Crystal, Symmetry, lab value, Method, Calculated energy band gap [eV]
PuRb2Se3, C2/m, -, HSE, 1.24
BaTiO3, Amm2, BaTiO3 (P4mm): band gap = 3.1 eV (single crystal), r2SCANh, 3.55
Bi2Se2S, Pnma, -, DD-RSH-CAM with spin-orbit coupling, 1.00
Pt8Ca2Si, Amm2, -, r²SCAN, 0.00